Crystal & Symmetry & Theory & Result \\
\hline
MgTi23O40 & Cm & hybrid DFT (HSE06) & computed band gap 1.6 eV \\
Bi2SnS4 & Pnma & r2SCAN+rVV10 & conduction-band effective mass along b 0.22 m_e; conduction-band effective mass along c 0.26 m_e; a-axis electron effective mass 0.42 m_e \\